Simulation summary

crystal & symmetry & case & theory & result \\
\hline
hexagonal CSi$_3$ & P$\bar{6}$m2, no. 187 & - & DFT-r2SCAN & density of states within about 0.2 eV of the Fermi level 0.133 states/eV per atom \\
rhombohedral SiB & R3m, no. 160 & - & r²SCAN+SOC & density of states within about 0.2 eV of the Fermi level 0.213 states/eV per atom; mean Fermi velocity 13.33 10⁵ m/s \\
tetragonal IrPt$_3$ & I4/mmm, no. 139 & - & DFT-r2SCAN & density of states within about 0.2 eV of the Fermi level 1.480 states/eV per atom; mean Fermi velocity 3.606 10⁵ m/s; Drude plasma energy (mean over directions) 6.724 eV; Drude plasma energy (in the basal plane) 7.230 eV; Drude plasma energy (along c) 5.577 eV; resistivity times mean free path, ρλ (mean over directions) 4.997 10⁻¹⁶ Ω m² \\
TiCr5 & C2/m & on the lattice of TiV5 & DFT-HSE06 & density of states within about 0.2 eV of the Fermi level 0.557 states/eV per atom \\